Calculated properties

compound  space group  functional  theoretical excess of the least direct gap over the band gap by DD-RSH-CAM [eV]
rubidium bisulfide  No. 11  DD-RSH-CAM with spin-orbit coupling  0.00
Bi₂ClI₅  No. 8  DD-RSH-CAM with spin-orbit coupling  0.07